We ran r2SCAN on rhombohedral ordered Sn0.5Ge0.5Te (space group R3m) and found that its bulk modulus B_0 is 18 GPa.
When tetragonal VMnCo2Sb2 (space group P-4m2) is calculated with r2SCAN, the bulk modulus B_0 is 130 GPa.
We ran r2SCAN+rVV10 on rhombohedral Ba4AgHgSnSb (space group R3m) and found that its bulk modulus B_0 is 31 GPa.
When rhombohedral KNaTaWO6 (space group R3m) is calculated with PBEsol, the bulk modulus B_0 is 213 GPa.